Calculated properties

Calculations on the beryllium-beryllium pair (BeGa–BeGa) in β-Ga2O3 in C2/m (charge -1, spin 1/2, on the Ga site with 4 O at a mean 1.84 Å and the Ga site with 4 O at a mean 1.84 Å, about Cs symmetry, nucleus: Ga with 6 O at 1.94 to 2.06 Å, 3.22 Å from the atom with the most spin) with HSE (remark: the isotropic part lacks core polarization) yield a Fermi contact term for ⁶⁹Ga of -1.97 MHz and an axial hyperfine coupling constant b of ⁶⁹Ga (with A∥ = a + 2b) of 0.55 MHz.

With HSE, we obtain for the boron-vacancy pair (BGa–VGa) in AsGa (charge -1, spin 1, about Cs symmetry, nucleus: Ga with 4 As at 2.44 to 2.50 Å, 4.32 Å from the atom with the most spin, mean of 2 alike) (remark: the isotropic part lacks core polarization) a Fermi contact term for ⁶⁹Ga of -19.6 MHz and an axial hyperfine coupling constant b of ⁶⁹Ga (with A∥ = a + 2b) of 1.23 MHz.